Relaxed structures from a DFT study of interstitial Al at the 90° Shockley partial in Si (Fd-3m)

They can include metastable forms and reference structures, such as a clean host or a free molecule. Learned potentials proposed many of the starting structures, and made any amorphous part.

The defect in the dipole's cell (AlSi576, charge +2, net moment 1 μB), relaxed in r2SCAN:
577
Lattice="18.8433 -18.9121 -0.0004 21.0148 18.9121 -0.0003 0 0 15.3992" pbc="T T T"
Si 23.081 -12.992 0.045
Si 18.672 -12.2 0.041
Si 25.255 -12.161 0.035
Si 11.93 -9.844 0.035
Si 14.169 -9.046 0.001
Si 9.706 -5.786 0.049
Si 30.719 5.805 0.048
Si 26.256 9.06 0.001
Si 28.495 9.86 0.034
Si 15.183 12.157 0.017
Si 21.758 12.211 0.041
Si 17.354 12.999 0.048
Si 21.007 -16.15 0.105
Si 16.561 -15.343 0.095
Si 16.457 -12.984 0.05
Si 7.476 -6.653 0.054
Si 9.695 -3.371 0.069
Si 31.802 -2.845 0.084
Si 5.069 -2.748 0.112
Si 35.362 2.771 0.108
Si 8.645 2.893 0.128
Si 30.728 3.388 0.067
Si 4.341 3.568 0.103
Si 32.951 6.669 0.053
Si 23.972 13 0.051
Si 17.267 15.35 0.081
Si 23.873 15.359 0.096
Si 19.438 16.168 0.101
Si 37.954 -0.388 0.197
Si 2.483 0.405 0.199
Si 4.739 -0.393 0.265
Si 35.7 0.417 0.256
Si 31.333 -0.578 0.538
Si 9.089 0.615 0.534
Si 29.065 -0.59 1.423
Si 11.36 0.625 1.422
Si 15.743 -0.397 1.687
Si 22.411 -0.383 1.747
Si 18.005 0.395 1.748
Si 24.672 0.413 1.685
Si 26.353 -5.933 1.842
Al 30.7 -4.483 1.814
Si 26.398 -3.6 1.796
Si 13.148 -3.473 1.823
Si 19.897 -3.54 1.823
Si 28.601 -2.865 1.781
Si 15.448 -2.742 1.816
Si 22.132 -2.731 1.812
Si 18.286 2.744 1.811
Si 24.971 2.757 1.815
Si 11.776 2.906 1.782
Si 27.271 3.489 1.82
Si 13.991 3.589 1.799
Si 20.521 3.551 1.822
Si 14.057 5.927 1.84
Si 15.293 -9.835 1.931
Si 21.941 -9.847 1.916
Si 28.492 -9.821 1.863
Si 17.526 -9.053 1.917
Si 24.138 -9.043 1.905
Si 30.743 -6.924 1.871
Si 17.557 -6.691 1.874
Si 24.147 -6.7 1.863
Si 13.085 -5.853 1.879
Si 19.79 -5.899 1.864
Si 20.632 5.91 1.863
Si 27.339 5.869 1.878
Si 16.262 6.696 1.862
Si 22.864 6.702 1.873
Si 9.681 6.776 1.858
Si 16.29 9.04 1.905
Si 22.901 9.065 1.917
Si 11.905 9.668 1.863
Si 18.484 9.85 1.916
Si 25.131 9.849 1.93
Si 17.696 -16.138 2.029
Si 19.894 -15.347 2.022
Si 13.092 -13.01 1.984
Si 19.785 -12.992 1.973
Si 15.32 -12.206 1.97
Si 21.983 -12.2 1.963
Si 10.815 -9.022 1.961
Si 10.827 -6.618 1.962
Si 32.956 -6.005 1.969
Si 6.32 -5.885 1.985
Si 32.979 -3.599 2.048
Si 6.246 -3.514 2.024
Si 35.106 -2.705 2.039
Si 8.466 -2.65 2.031
Si 31.961 2.672 2.029
Si 5.435 2.765 2.039
Si 34.186 3.53 2.022
Si 7.565 3.652 2.041
Si 7.499 5.982 1.967
Si 29.596 6.633 1.961
Si 29.61 9.038 1.96
Si 18.451 12.203 1.964
Si 25.108 12.22 1.97
Si 20.647 13.004 1.973
Si 20.541 15.359 2.023
Si 22.737 16.154 2.029
Si 1.414 -0.398 2.117
Si 39.022 0.415 2.117
Si 34.636 -0.377 2.213
Si 5.805 0.419 2.214
Si 8.085 -0.313 2.394
Si 32.349 0.333 2.397
Si 12.374 -0.306 3.417
Si 28.036 0.326 3.423
Si 25.745 -0.389 3.586
Si 14.668 0.403 3.587
Si 16.55 -3.538 3.747
Si 23.197 -3.53 3.739
Si 18.811 -2.749 3.743
Si 25.419 -2.73 3.719
Si 12.024 -2.647 3.74
Si 19.081 -0.398 3.679
Si 21.336 0.412 3.679
Si 14.999 2.745 3.716
Si 28.399 2.667 3.737
Si 21.608 2.762 3.743
Si 17.22 3.537 3.739
Si 23.868 3.552 3.746
Si 10.772 3.75 3.733
Si 18.636 -9.84 3.847
Si 25.217 -9.83 3.836
Si 27.417 -9.062 3.797
Si 20.852 -9.048 3.837
Si 14.197 -6.665 3.808
Si 20.879 -6.69 3.794
Si 27.4 -6.742 3.771
Si 29.623 -6.074 3.8
Si 16.452 -5.901 3.794
Si 23.094 -5.885 3.785
Si 29.569 -3.708 3.842
Si 17.327 5.893 3.783
Si 23.971 5.914 3.793
Si 10.777 6.055 3.774
Si 13.001 6.716 3.775
Si 19.54 6.698 3.793
Si 26.225 6.68 3.807
Si 13.017 9.034 3.817
Si 19.576 9.056 3.837
Si 15.206 9.826 3.833
Si 21.789 9.852 3.847
Si 16.56 -15.343 3.946
Si 16.456 -12.984 3.901
Si 23.08 -12.994 3.895
Si 18.672 -12.2 3.892
Si 25.254 -12.164 3.887
Si 11.93 -9.845 3.884
Si 14.169 -9.046 3.851
Si 7.476 -6.654 3.904
Si 9.706 -5.786 3.899
Si 9.695 -3.371 3.919
Si 30.729 3.386 3.919
Si 30.719 5.804 3.897
Si 32.95 6.669 3.904
Si 26.256 9.06 3.85
Si 28.495 9.86 3.884
Si 15.184 12.161 3.911
Si 21.758 12.211 3.893
Si 17.355 13.001 3.894
Si 23.972 13 3.901
Si 23.873 15.359 3.947
Si 21.007 -16.151 3.956
Si 31.77 -2.876 3.99
Si 5.069 -2.748 3.962
Si 2.483 0.404 4.049
Si 35.362 2.769 3.962
Si 8.646 2.893 3.979
Si 4.34 3.566 3.954
Si 17.267 15.351 3.977
Si 19.439 16.168 3.96
Si 4.739 -0.393 4.115
Si 37.954 -0.388 4.05
Si 35.7 0.414 4.123
Si 31.33 -0.589 4.385
Si 9.089 0.615 4.384
Si 29.063 -0.588 5.278
Si 11.359 0.624 5.272
Si 15.743 -0.396 5.537
Si 24.671 0.412 5.538
Si 22.411 -0.383 5.597
Si 18.005 0.396 5.598
Si 11.776 2.905 5.633
Si 28.515 -9.807 5.718
Si 30.748 -6.796 5.73
Si 17.557 -6.691 5.724
Si 24.157 -6.697 5.713
Si 13.085 -5.853 5.729
Si 19.79 -5.899 5.714
Si 26.365 -5.927 5.699
Si 26.404 -3.589 5.658
Si 13.148 -3.473 5.672
Si 19.897 -3.54 5.671
Si 28.595 -2.84 5.748
Si 15.448 -2.741 5.665
Si 22.133 -2.732 5.661
Si 18.286 2.744 5.661
Si 24.972 2.756 5.664
Si 27.271 3.489 5.671
Si 13.992 3.586 5.651
Si 20.521 3.552 5.672
Si 14.058 5.923 5.696
Si 20.632 5.91 5.714
Si 27.339 5.869 5.727
Si 16.26 6.699 5.712
Si 22.864 6.703 5.723
Si 9.683 6.789 5.71
Si 11.896 9.799 5.718
Si 13.092 -13.01 5.834
Si 19.785 -12.992 5.823
Si 15.319 -12.206 5.82
Si 21.983 -12.199 5.814
Si 15.294 -9.835 5.78
Si 21.942 -9.845 5.767
Si 17.526 -9.053 5.767
Si 10.815 -9.022 5.81
Si 24.139 -9.04 5.757
Si 10.827 -6.618 5.811
Si 32.921 -5.982 5.829
Si 6.32 -5.885 5.835
Si 7.504 5.987 5.818
Si 29.597 6.633 5.811
Si 16.287 9.044 5.758
Si 29.611 9.038 5.81
Si 22.9 9.065 5.767
Si 25.131 9.85 5.779
Si 18.482 9.852 5.766
Si 18.447 12.206 5.818
Si 25.108 12.22 5.82
Si 20.644 13.004 5.823
Si 17.696 -16.138 5.88
Si 19.894 -15.347 5.873
Si 32.863 -3.653 5.898
Si 6.245 -3.514 5.874
Si 34.988 -2.747 5.89
Si 8.466 -2.65 5.881
Si 31.96 2.667 5.879
Si 5.436 2.766 5.889
Si 34.182 3.53 5.873
Si 7.566 3.656 5.891
Si 20.544 15.359 5.878
Si 22.739 16.154 5.881
Si 1.414 -0.398 5.968
Si 39.022 0.415 5.969
Si 34.624 -0.402 6.065
Si 5.805 0.42 6.064
Si 8.085 -0.313 6.244
Si 32.345 0.328 6.247
Si 12.374 -0.306 7.267
Si 28.039 0.331 7.276
Si 25.747 -0.391 7.437
Si 14.668 0.403 7.438
Si 19.081 -0.398 7.529
Si 21.335 0.412 7.529
Si 27.416 -9.056 7.643
Si 20.881 -6.691 7.643
Si 27.419 -6.737 7.625
Si 29.634 -6.057 7.631
Si 16.452 -5.901 7.644
Si 23.095 -5.886 7.634
Si 29.663 -3.755 7.618
Si 16.55 -3.539 7.596
Si 23.189 -3.53 7.592
Si 18.811 -2.749 7.592
Si 25.407 -2.733 7.574
Si 12.025 -2.647 7.59
Si 14.999 2.745 7.568
Si 28.399 2.671 7.589
Si 21.608 2.762 7.592
Si 17.22 3.538 7.589
Si 23.868 3.553 7.595
Si 10.772 3.752 7.583
Si 17.326 5.895 7.632
Si 23.971 5.915 7.642
Si 10.779 6.057 7.622
Si 12.997 6.734 7.62
Si 19.54 6.699 7.643
Si 13.004 9.055 7.642
Si 23.08 -12.994 7.745
Si 18.671 -12.2 7.741
Si 25.253 -12.163 7.736
Si 11.93 -9.844 7.734
Si 18.636 -9.841 7.697
Si 25.22 -9.83 7.686
Si 14.169 -9.045 7.701
Si 20.851 -9.048 7.686
Si 14.198 -6.665 7.658
Si 9.706 -5.786 7.748
Si 30.72 5.803 7.747
Si 26.224 6.681 7.656
Si 19.574 9.057 7.687
Si 26.256 9.061 7.699
Si 15.199 9.831 7.685
Si 21.788 9.852 7.697
Si 28.495 9.86 7.734
Si 15.178 12.164 7.744
Si 21.757 12.211 7.742
Si 17.346 13.004 7.746
Si 21.006 -16.151 7.806
Si 16.558 -15.344 7.796
Si 16.456 -12.985 7.751
Si 7.476 -6.654 7.754
Si 9.696 -3.371 7.769
Si 31.78 -2.875 7.83
Si 5.069 -2.748 7.813
Si 35.361 2.765 7.811
Si 8.646 2.894 7.829
Si 30.729 3.388 7.768
Si 4.34 3.566 7.804
Si 32.95 6.669 7.753
Si 23.972 12.999 7.751
Si 17.245 15.355 7.804
Si 23.873 15.359 7.798
Si 19.421 16.166 7.805
Si 37.949 -0.389 7.898
Si 2.483 0.404 7.9
Si 4.739 -0.393 7.965
Si 35.693 0.41 7.966
Si 31.333 -0.598 8.234
Si 9.09 0.616 8.234
Si 29.064 -0.607 9.121
Si 11.36 0.625 9.122
Si 15.744 -0.398 9.386
Si 22.411 -0.383 9.447
Si 18.006 0.396 9.448
Si 24.671 0.413 9.386
Si 26.362 -5.925 9.54
Si 26.425 -3.588 9.498
Si 13.149 -3.473 9.522
Si 19.893 -3.54 9.522
Si 28.634 -2.886 9.483
Si 15.449 -2.742 9.515
Si 22.126 -2.731 9.51
Si 18.286 2.745 9.51
Si 24.972 2.758 9.514
Si 11.776 2.907 9.482
Si 27.27 3.496 9.518
Si 13.99 3.593 9.499
Si 20.521 3.552 9.521
Si 14.054 5.933 9.54
Si 15.294 -9.835 9.63
Si 21.943 -9.846 9.616
Si 28.518 -9.805 9.562
Si 17.526 -9.053 9.617
Si 24.138 -9.04 9.605
Si 30.743 -6.795 9.56
Si 17.558 -6.69 9.574
Si 24.158 -6.696 9.563
Si 13.085 -5.853 9.579
Si 19.791 -5.899 9.564
Si 20.632 5.91 9.563
Si 27.338 5.873 9.576
Si 16.259 6.7 9.562
Si 22.864 6.702 9.573
Si 9.683 6.792 9.558
Si 16.285 9.043 9.603
Si 22.9 9.065 9.617
Si 11.901 9.802 9.563
Si 25.131 9.849 9.63
Si 18.479 9.854 9.616
Si 17.695 -16.139 9.729
Si 19.893 -15.347 9.722
Si 13.093 -13.01 9.684
Si 19.785 -12.992 9.672
Si 15.32 -12.205 9.669
Si 21.982 -12.199 9.663
Si 10.815 -9.022 9.66
Si 10.828 -6.618 9.661
Si 32.917 -5.98 9.666
Si 6.319 -5.886 9.684
Si 32.868 -3.649 9.735
Si 6.247 -3.514 9.723
Si 34.993 -2.752 9.738
Si 8.467 -2.649 9.73
Si 31.961 2.669 9.728
Si 5.437 2.767 9.739
Si 34.183 3.531 9.722
Si 7.566 3.657 9.741
Si 7.505 5.988 9.667
Si 29.597 6.634 9.66
Si 29.611 9.038 9.66
Si 18.447 12.208 9.663
Si 25.108 12.219 9.67
Si 20.643 13.005 9.672
Si 20.534 15.36 9.722
Si 22.732 16.154 9.729
Si 1.411 -0.399 9.817
Si 39.019 0.414 9.816
Si 34.624 -0.406 9.912
Si 5.806 0.421 9.913
Si 8.086 -0.313 10.093
Si 32.347 0.333 10.087
Si 12.374 -0.307 11.116
Si 28.039 0.339 11.104
Si 25.75 -0.388 11.284
Si 14.668 0.403 11.286
Si 29.661 -3.754 11.403
Si 16.55 -3.539 11.447
Si 23.19 -3.529 11.437
Si 18.81 -2.749 11.444
Si 25.408 -2.731 11.405
Si 12.025 -2.647 11.439
Si 19.081 -0.398 11.379
Si 21.336 0.412 11.379
Si 14.999 2.745 11.413
Si 28.398 2.675 11.433
Si 21.608 2.763 11.442
Si 17.22 3.538 11.439
Si 23.869 3.553 11.445
Si 10.773 3.753 11.432
Si 18.636 -9.84 11.547
Si 25.22 -9.829 11.533
Si 27.417 -9.056 11.486
Si 20.851 -9.048 11.536
Si 14.198 -6.665 11.508
Si 20.881 -6.69 11.494
Si 27.42 -6.737 11.466
Si 29.635 -6.056 11.465
Si 16.452 -5.901 11.493
Si 23.096 -5.885 11.482
Si 17.326 5.894 11.481
Si 23.971 5.915 11.493
Si 10.779 6.058 11.47
Si 12.997 6.735 11.47
Si 19.54 6.699 11.492
Si 26.225 6.68 11.507
Si 13.004 9.057 11.487
Si 19.574 9.057 11.534
Si 15.2 9.829 11.532
Si 21.788 9.852 11.546
Si 16.558 -15.344 11.645
Si 16.456 -12.985 11.6
Si 23.08 -12.994 11.594
Si 18.672 -12.2 11.591
Si 25.253 -12.163 11.585
Si 11.93 -9.844 11.584
Si 14.169 -9.045 11.55
Si 7.476 -6.654 11.604
Si 9.706 -5.786 11.598
Si 9.696 -3.371 11.619
Si 30.729 3.388 11.616
Si 30.72 5.804 11.597
Si 32.95 6.67 11.602
Si 26.256 9.06 11.55
Si 28.495 9.86 11.584
Si 15.18 12.162 11.575
Si 21.756 12.211 11.591
Si 17.348 13.004 11.594
Si 23.971 13 11.6
Si 23.873 15.359 11.644
Si 21.007 -16.151 11.655
Si 31.775 -2.875 11.663
Si 5.069 -2.748 11.66
Si 37.949 -0.39 11.748
Si 2.483 0.404 11.748
Si 35.361 2.765 11.659
Si 8.646 2.894 11.678
Si 4.34 3.567 11.653
Si 17.247 15.355 11.65
Si 19.423 16.166 11.656
Si 4.739 -0.393 11.814
Si 35.693 0.41 11.81
Si 31.338 -0.598 12.075
Si 9.09 0.616 12.083
Si 29.069 -0.574 12.956
Si 11.36 0.624 12.971
Si 28.583 -2.845 13.217
Si 15.743 -0.396 13.236
Si 24.673 0.412 13.233
Si 26.396 -3.591 13.341
Si 22.412 -0.383 13.297
Si 18.005 0.396 13.297
Si 11.776 2.905 13.33
Si 13.992 3.586 13.346
Si 28.515 -9.806 13.406
Si 30.751 -6.792 13.39
Si 17.557 -6.691 13.423
Si 24.158 -6.697 13.413
Si 13.085 -5.853 13.428
Si 19.79 -5.899 13.413
Si 26.365 -5.927 13.382
Si 13.148 -3.473 13.372
Si 19.896 -3.54 13.372
Si 15.448 -2.741 13.365
Si 22.131 -2.731 13.359
Si 18.286 2.744 13.36
Si 24.972 2.756 13.364
Si 27.272 3.489 13.369
Si 20.521 3.552 13.371
Si 14.058 5.923 13.383
Si 20.632 5.91 13.412
Si 27.339 5.869 13.428
Si 16.261 6.698 13.411
Si 22.864 6.703 13.423
Si 9.684 6.79 13.406
Si 16.288 9.043 13.449
Si 11.896 9.801 13.409
Si 13.091 -13.01 13.533
Si 19.785 -12.992 13.522
Si 15.319 -12.206 13.519
Si 21.983 -12.199 13.513
Si 15.293 -9.835 13.48
Si 21.943 -9.845 13.466
Si 17.525 -9.053 13.467
Si 10.815 -9.022 13.51
Si 24.139 -9.04 13.453
Si 10.828 -6.618 13.511
Si 32.926 -5.991 13.504
Si 6.32 -5.885 13.534
Si 7.504 5.988 13.515
Si 29.597 6.634 13.51
Si 29.611 9.038 13.51
Si 22.9 9.065 13.466
Si 25.131 9.85 13.48
Si 18.482 9.851 13.465
Si 18.447 12.205 13.51
Si 25.108 12.22 13.519
Si 20.644 13.004 13.523
Si 17.697 -16.138 13.577
Si 19.894 -15.347 13.572
Si 32.872 -3.664 13.555
Si 6.246 -3.514 13.573
Si 34.992 -2.748 13.585
Si 8.466 -2.65 13.58
Si 31.959 2.669 13.579
Si 5.437 2.767 13.588
Si 34.183 3.531 13.57
Si 7.566 3.656 13.59
Si 20.544 15.359 13.567
Si 22.739 16.154 13.577
Si 1.414 -0.398 13.666
Si 39.022 0.415 13.664
Si 34.627 -0.403 13.761
Si 5.806 0.42 13.763
Si 8.085 -0.313 13.943
Si 32.349 0.329 13.932
Si 12.374 -0.306 14.966
Si 28.04 0.325 14.961
Si 25.748 -0.388 15.135
Si 14.668 0.403 15.136
Si 29.588 -3.687 15.175
Si 19.081 -0.398 15.229
Si 21.336 0.412 15.228
Si 27.422 -9.056 15.332
Si 20.879 -6.69 15.343
Si 27.404 -6.732 15.322
Si 29.632 -6.064 15.299
Si 16.452 -5.901 15.343
Si 23.093 -5.885 15.33
Si 16.55 -3.538 15.296
Si 23.192 -3.529 15.289
Si 18.811 -2.749 15.293
Si 25.412 -2.729 15.261
Si 12.024 -2.647 15.289
Si 14.999 2.745 15.264
Si 28.399 2.666 15.288
Si 21.608 2.762 15.292
Si 17.22 3.537 15.289
Si 23.869 3.553 15.295
Si 10.773 3.75 15.281
Si 17.327 5.893 15.331
Si 23.971 5.915 15.342
Si 10.778 6.054 15.317
Si 13.001 6.716 15.313
Si 19.54 6.698 15.342
Si 13.017 9.034 15.313
Si 18.636 -9.84 15.397
Si 25.221 -9.825 15.384
Si 20.851 -9.048 15.385
Si 14.197 -6.665 15.358
Si 26.225 6.68 15.357
Si 19.576 9.056 15.384
Si 15.207 9.822 15.385
Si 21.789 9.852 15.396
